Computed values

Task: estimate the r2SCAN ΔSCF on HSE06+D3(BJ) geometries result for a Si atom (bonded to 4 O at 1.54 to 1.67 Å; 1.5 Å from the defect's centre; 2.0 Å into the amorphous SiO2 from the interface) at an O dangling bond (backed by one Si) (charge -1; 0.7 Å into the amorphous SiO2 from the interface) in a stack of amorphous SiO2 on monolayer MoS2 (remark: atoms' shifts narrowly missed their lab check; one small model of the interface; the frozen core made Si's shifts 12% too large in test molecules).
Answer: silicon 2p binding energy minus its average over the interior of the amorphous SiO₂ lacking the defect -2.80 eV

Q: What does DFT (r2SCAN) give for an In atom (bonded to 6 O; 2.96 Å from the defect) at interstitial H (charge -1; as a hydroxyl; nearest metals Zn at 2.7 Å, In at 2.7 Å, In at 2.8 Å, Zn at 2.8 Å and In at 3.0 Å) in amorphous In-Zn oxide (In:Zn = 1:1) (remark: not checked against measurements; a learned potential made the glass; it may ionize in a larger cell; metals trap two of the electrons, and in HSE06 such forms are almost never as stable as charge +1; includes a lasting rearrangement of the glass; without the cell's charged background, about 0.2 eV higher per unit of positive charge; with the core hole its sign may differ)?
A: The initial-state In 1s binding energy relative to the average for indium in the defect-free film is 0.03 eV and the change in the atom's initial-state In 1s binding energy on introducing the defect is 0.12 eV.

Task: estimate the detailed balance with unit sticking on optB88-vdW//rev-vdW-DF2 result for ZnF₂/Ru(0001) (remark: the same calculation in rev-vdW-DF2 missed its lab check on binding energies).
Answer: base-10 logarithm of the desorption rate constant in s⁻¹ at 200 °C -3.9, base-10 logarithm of the desorption rate constant in s⁻¹ at 300 °C -0.5 and base-10 logarithm of the desorption rate constant in s⁻¹ at 400 °C 1.8

Task: estimate the DFT (r2SCAN) result for P on O's site in wurtzite ZnO in P63mc (neutral, 1 unpaired electron).
Answer: d(P–Zn) for the 2 closest Zn atoms 2.24 Å, P–Zn bond-stretching force constant (2 nearest Zn neighbours) 6.7 eV/Å², d(P–Zn) for the 3rd nearest Zn atom 2.24 Å, spring constant for stretching between phosphorus and the 3rd closest zinc atom 7.3 eV/Å², distance between P and its 4th closest Zn neighbour 2.26 Å and spring constant along the line from phosphorus to the 4th closest zinc atom 5.4 eV/Å²

Q: What does r2SCAN-D4//PBE0-D3(BJ) give for the gas-phase reaction Ge(SiMe3)4 → Ge(SiMe3)3 + SiMe3?
A: The BDE at 298 K is 287.2 kJ mol⁻¹.

Task: estimate the r2SCAN + a Boltzmann size-effect model result for YCo₂B₂ in No. 139 (monocrystalline with (100) top facet, current flow in the plane of that facet and normal to [010], zero surface specularity) (remark: not checked against measurements; its bulk resistivity comes from a calculation that missed its lab check).
Answer: film resistivity ρ at t = 5 nm, T = 295 K 16.9 μΩ·cm, film resistivity ρ at t = 10 nm, T = 295 K 13.6 μΩ·cm and film resistivity ρ at t = 20 nm, T = 295 K 11.6 μΩ·cm

Task: estimate the RPBE//r2SCAN+rVV10 result for the reaction SiH2* → SiH* + H* (decomposition of an adsorbed fragment; the group's H moves to a surface Ge atom that is two bonds from its site) bridging the two atoms of one dimer (Ge and Ge) on otherwise clean germanium(001)-2×1, strained by −1.5% in-plane (cell cross-section 2.48 nm² parallel to the surface) (remark: r2SCAN+rVV10 missed its lab check on barriers).
Answer: energy barrier 1.25 eV and activation energy of the reverse reaction 0.90 eV

Task: estimate the ωB97M-V//ωB97X-D3(BJ) result for the gas-phase dissociation CuH(hfac)⁻ → CuH⁻ + hfac (hfac: hexafluoroacetylacetonato) (remark: not checked against measurements; the double hybrid and the other functionals disagree).
Answer: energy change on dissociation at 0 K 5.32 eV

Task: estimate the ωB97M-V/SMD//B3LYP-D4 result for Si–N bond cleavage by HF together with H₃O⁺ in the silicon nitride cluster model Si(NH₂)₃-NHSiF₃ in aqueous solution (associative route in 1 M pre-associated etchant with 3 extra explicit solvent waters) (remark: this method missed its lab check).
Answer: electronic energy change from the isolated reactants to the product complex -280.4 kJ mol⁻¹

Task: estimate the ωB97M-V/C-PCM//B3LYP-D4 result for the aqueous cleavage of the Si-C bond of SiF3-CH3 (a cluster model of a low-k organosilicate) by water (helped by NH3) (3 further explicit waters, etchant at 1 mol/L, associative path) (remark: this method missed its lab check; the change with temperature is unreliable).
Answer: log10 of the reaction rate per bond in 1/s from the Eyring equation at 80 °C with 1 M etchant -8.6

Q: What does ωB97M-V//ωB97X-D3(BJ) give for the NO⁻ + Ir(CO)₂ fragmentation channel in DEA to gaseous Ir(CO)₂(NO) (remark: not checked against measurements; unsure, as CCSD(T) disagrees)?
A: The reaction threshold energy from thermochemistry at 0 K is 1.58 eV.

Q: What does r2SCAN+rVV10 give for the etch step (*Si)2(*SiF)Si• + Cl2(g) → (*Si)2(*SiF)SiCl + Cl(g) (the dangling bond taking Cl from Cl2) on Si(100)(2×1)-F, one F atop each dimer atom (simulation cell with a 1.18 nm² cross-section parallel to the surface) (remark: not checked against measurements; other bonds change too; the path was followed in a higher electronic state)?
A: The ΔE_des of the gaseous product is 1.90 eV.